HSE06 gives ordered Sc2Te0.75Se2.25 (C2, monoclinic) ((010) in-plane biaxial strain of +1.5%) a theoretical energy gap of 1.25 eV. PBEsol predicts that Cu2MgCl4 (Aem2) has a maximum distance from Mg to its first-shell neighbors of 2.374 Å. LDA predicts that TaSn3Se8 (P-3m1, trigonal) has a N(E) within ~0.4 eV of E_F of 0.225 states/eV per atom. r2SCAN gives ScTaCoZn (P4mm, tetragonal) an E_form of -0.14 eV atom⁻¹. MACE-MPA-0 (machine-learned potential) predicts that Ca2RuAuO6 (R3, rhombohedral) (remark: without LO-TO splitting) has a highest-frequency Γ mode without LO–TO splitting of 532 cm-1. PBEsol gives CrIr7 (Fm-3m, cubic) ((111) in-plane biaxial strain of +1.5%) a lattice parameter a of 7.678 Å, a density ρ of 20.52 g cm⁻³, a mean nearest-neighbour (NN) spacing of 2.695 Å, a minimum first-shell coordination distance d_min of Cr of 2.695 Å, a maximum distance from Cr to its first-shell neighbors of 2.734 Å and a strain along the (111) plane normal of -0.709 %. N12 gives titanium diselenide (P6_3mc, hexagonal) ((0001) in-plane biaxial strain of -0.8%) a N(E) within ~0.2 eV of E_F of 0.349 states/eV per atom. HSE06+BSE gives gallium tantalate (C2/m, monoclinic) an E_b (lowest direct exciton) of 1.268 eV, a lowest dipole-allowed exciton energy of 5.045 eV and a refractive index at 589 nm including excitonic effects of 2.025. r2SCAN predicts that Zr4Fe7Ge6 (Im-3m, cubic) ((001) in-plane biaxial strain of +3%) has a density ρ of 7.423 g cm⁻³, a mean nearest-neighbour (NN) spacing of 2.591 Å, a minimum first-shell coordination distance d_min of Fe of 2.492 Å, a maximum distance from Fe to its first-shell neighbors of 2.562 Å and a strain along the (001) plane normal of -3.692 %. PBEsol+DMFT gives Mn4Pt2CuAg (C222, orthorhombic) a theoretical energy gap of 0.00 eV. MACE-MPA-0 (machine-learned potential) predicts that Ce2NiGe (P2_1/m, monoclinic) (remark: without LO-TO splitting) has a highest-frequency Γ mode without LO–TO splitting of 173 cm-1. r2SCAN+D3(BJ) gives C22H19NOSe (P1, triclinic) (under 3 GPa pressure) a softest optical mode frequency at q = 0 (negative if unstable) of 43.89 cm-1.